First-principles data

At the GGA-PBEsol level, diffusion of Ta atoms along the Σ5 (310) symmetric tilt grain boundary ([001] tilt axis) in bcc Mo (remark: the same calculation in r2SCAN missed its lab check) shows a solute segregation energy from the preferred site in bulk molybdenum (negative for binding) of 0.03 eV.